Simulation summary

We ran HSE on Ba2MoWO8 (I-4, No. 82) (1 + 1 superlattice) and found that its average volume per atom is 17 Å^3/atom.
We ran mBJ on LiTaFeSn (F-43m, No. 216) and found that its harmonic mean of the directional hole effective masses is 0.895 m0.
When Y4CdPdAg2 (P4/nmm, No. 129) (2 + 2 superlattice) is calculated with r²SCAN, the theoretical density is 6.914 g/cm3, the avg. NN distance r_NN is 3.111 Å, the a-axis lattice constant is 5.126 Å, the c is 14.45 Å, the average distance d_avg from Pd to the 8 nearest atoms is 3.096 Å and the average distance d_avg from Cd to the 8 nearest atoms is 3.176 Å.
We ran TM on Mo4Co2CuNi (Pmm2, No. 25) (1 + 1 superlattice) and found that its calculated electronic band gap is 0.0 eV.
We ran r²SCAN on LiNaNb2Se6 (Amm2, No. 38) and found that its theoretical density is 3.328 g/cm3, its avg. NN distance r_NN is 2.471 Å, its a-axis lattice constant is 8.078 Å, its b is 7.375 Å, its c is 11.55 Å and its average distance d_avg from Nb to the 4 nearest atoms is 2.414 Å.
We ran r²SCAN on Mn2Al4GaGe (P-6m2) (1 + 1 superlattice) (remark: doubtful) and found that its electronic density of states near the Fermi level (within about 0.4 eV) is 0.402 states/eV per atom, its spin polarization ratio near the Fermi energy is -2.32 % and its maximum local spin moment is 2.488 Bohr magnetons.
We ran MACE-MPA-0+D3(BJ) (machine-learned potential) on monoclinic YNbO4 and found that its ΔE_f is -3.3 eV per atom.
When Sc2AgMg (Cmcm, No. 63) is calculated with AM05, the electronic density of states near the Fermi level (within about 0.4 eV) is 1.025 states/eV per atom.
When Mg2LiY (P4/mmm, No. 123) (4 + 4 superlattice) is calculated with r²SCAN, the electronic density of states near the Fermi level (within about 0.4 eV) is 0.683 states/eV per atom.
When Mg2PdCu3 (R-3m, No. 166) is calculated with GGA-PBEsol, the calculated electronic band gap is 0.0 eV.
When SrCaIr2O6 (C2/m, No. 12) (2 + 2 superlattice) is calculated with r²SCAN, the theoretical density is 8.554 g/cm3, the avg. NN distance r_NN is 2.089 Å, the a-axis lattice constant is 9.954 Å, the b is 3.204 Å, the c is 14.80 Å and the interaxial angle β in the conventional cell is 90.16 deg.
We ran DFT-LDA on CsKCAs2 (C2/m, No. 12) (2 + 2 superlattice) and found that its harmonic mean of the directional hole effective masses is 1.049 m0.
We ran HSE on Ca3MgN (Pm-3m) and found that its ΔE_f is -0.4 eV per atom.
We ran r²SCAN on IrCd2Sn2 (Aea2) (1 + 1 superlattice) and found that its average volume per atom is 23 Å^3/atom.
When CoPd3 (P6_3/mmc, No. 194) is calculated with HSE, the net spin moment is 0.8 Bohr magnetons per atom. Measurements on CoPd3 (phase not stated) find a saturation moment per atom of 0.85 μB (extrapolated to 0 K and infinite field, magnetic induction).
We ran DFT-LDA on MnFeIr4Co2 (Pmmm, No. 47) (1 + 1 superlattice) and found that its electronic density of states near the Fermi level (within about 0.4 eV) is 1.274 states/eV per atom, its spin polarization ratio near the Fermi energy is 16.66 %, its maximum local spin moment is 1.947 Bohr magnetons and its orbital moment of the most magnetic element is 0.046 Bohr magnetons.
When Ba2NiPtRu2Ge4 (P-4m2, No. 115) (2 + 2 superlattice) is calculated with GGA-PBEsol, the ΔE_f is -0.5 eV per atom.
When Ca2Pt2Al (Immm) is calculated with r²SCAN, the ΔE_f is -1.1 eV per atom.
We ran r2SCANh on MgZnPN3 (Cm, No. 8) (2 + 2 superlattice) and found that its calculated electronic band gap is 4.3 eV.
When NaLiB2C2 (P-6m2, No. 187) (2 + 2 superlattice) is calculated with r²SCAN, the theoretical density is 2.461 g/cm3, the avg. NN distance r_NN is 1.899 Å, the a-axis lattice constant is 2.774 Å, the c is 15.30 Å, the average distance d_avg from Li to the 12 nearest atoms is 2.368 Å and the average distance d_avg from Na to the 12 nearest atoms is 2.626 Å.
We ran optB88-vdW on LaVN2 (P4/mmm, No. 123) and found that its electronic density of states near the Fermi level (within about 0.4 eV) is 0.413 states/eV per atom.
When Rh3Ni (Pm-3m, No. 221) is calculated with r²SCAN, the electronic density of states near the Fermi level (within about 0.4 eV) is 0.995 states/eV per atom, the spin polarization ratio near the Fermi energy is -25.02 % and the maximum local spin moment is 0.978 Bohr magnetons.
We ran PBEsol+DMFT on 1T-LiTiS2 (P-3m1, No. 164) and found that its largest lasting magnetic moment of any d shell in the paramagnetic regime is 0.299 Bohr magnetons, its maximum instantaneous local moment of a d shell is 1.539 Bohr magnetons and its effective mass enhancement is 1.336.
We ran r2SCAN+rVV10 on 1T-CrTe2 (P-3m1, No. 164) and found that its ΔE_f is -0.4 eV per atom.
We ran AM05 on Ir3Co (I4/mmm) and found that its electronic density of states near the Fermi level (within about 0.4 eV) is 1.187 states/eV per atom, its spin polarization ratio near the Fermi energy is -2.49 % and its maximum local spin moment is 1.012 Bohr magnetons.
When LaIr2AsSi (I4mm, No. 107) is calculated with HSE12s+SOC, the electronic density of states near the Fermi level (within about 0.4 eV) is 0.294 states/eV per atom.
When TiNiPt2AlGa (Pmm2) (1 + 1 superlattice) is calculated with r²SCAN, the average volume per atom is 14 Å^3/atom.
When Cs2Zn2AsP (P-6m2) (1 + 1 superlattice) is calculated with r2SCANh, the calculated electronic band gap is 1.1 eV.
We ran mBJ on Ba2Sr2AgAuO4F2 (Cm, No. 8) (2 + 2 superlattice) (remark: doubtful) and found that its electron effective mass m* is 1.02 m0.
When CaRu2Ni3 (P6/mmm, No. 191) is calculated with DFT-LDA, the net spin moment is 0.3 Bohr magnetons per atom.
We ran r²SCAN on Ti2Co2SiGe (P2_1/m, No. 11) (2 + 2 superlattice) and found that its average distance d_avg from Si to the 9 nearest atoms is 2.472 Å and its average distance d_avg from Ge to the 9 nearest atoms is 2.516 Å.
When Ta3Ru (Cmcm, No. 63) is calculated with GGA-PBEsol, the average volume per atom is 16 Å^3/atom.